We ran r2SCAN+U on PbCo2(HPO3)3 in R3m, no. 160 and found that its E_f is -1.71 eV/atom. We ran r²SCAN on Ag2CdGeO4 in I-4, no. 82 and found that its E_f is -1.02 eV/atom. In the lab, FeF2 (P42/mnm) shows a formation enthalpy of -711.3 kJ/mol (298 K). When rutile-type FeF2 is calculated with r2SCAN+U, the E_f is -2.54 eV/atom. When CaCuSF in P4/nmm, no. 129 is calculated with r2SCAN+rVV10, the E_f is -2.32 eV/atom. We ran r²SCAN on Ho2O2S in P-3m1 and found that its E_f is -3.56 eV/atom. When Zn2SnSe4 in I-42m, no. 121 is calculated with r2SCAN+rVV10, the E_f is -0.64 eV/atom. We ran r2SCAN+rVV10 on Rb2Pd3S4 in Fmmm, no. 69 and found that its E_f is -0.85 eV/atom. When AgMgGaTe3 in Cm, no. 8 is calculated with HSE, the E_f is -0.59 eV/atom. We ran r²SCAN on LaAuO2 in P63/mmc, no. 194 and found that its E_f is -2.37 eV/atom. We ran r2SCANh on ordered Sr0.25Ca0.75HfO3 in Pm, no. 6 and found that its E_f is -3.66 eV/atom. When LiAsF6·H2O in Imma, no. 74 is calculated with r2SCAN+rVV10, the E_f is -2.21 eV/atom. We ran rev-vdW-DF2 on imiterite Ag2HgS2 and found that its E_f is -0.10 eV/atom. When CdBeTe2 in I-42d is calculated with HSE, the E_f is -0.52 eV/atom. We ran r²SCAN on CaHfPt2 in Fm-3m, no. 225 and found that its E_f is -0.92 eV/atom. When Cd2ZnTe3 in Cc, no. 9 is calculated with r2SCAN+rVV10, the E_f is -0.52 eV/atom. When Cr2Ru in I4/mmm, no. 139 is calculated with GGA-PBEsol, the E_f is 0.12 eV/atom. When LiIr3 in Imm2 is calculated with r²SCAN, the E_f is -0.20 eV/atom. We ran r²SCAN on Sn(SeO3)2 in P21/c, no. 14 and found that its E_f is -1.14 eV/atom. We ran r²SCAN on TaMoTe4 in Pmn21, no. 31 and found that its E_f is -0.36 eV/atom. When AlAsO3 in R-3, no. 148 is calculated with r2SCAN0, the E_f is -2.34 eV/atom. We ran rev-vdW-DF2 on Pb2Se3 in P-3m1 and found that its E_f is -0.27 eV/atom. We ran r2SCAN+rVV10 on HgGa4Sb4Te in R3m, no. 160 and found that its E_f is -0.19 eV/atom. We ran r²SCAN on Mo3Cr2MnB4 in Amm2, no. 38 and found that its E_f is -0.38 eV/atom. We ran r²SCAN on EuIrZn2 in Cmcm, no. 63 and found that its E_f is -0.42 eV/atom.